Calculated properties

r²SCAN predicts that Zn-doped Σ9 (114)[1-10] symmetric tilt grain boundary in bcc W (A = 0.85 nm² per solute) (remark: this method missed its lab check) has a segregation energy from a substitutional site in bulk W (negative if bound) (most stable site) of -0.97 eV.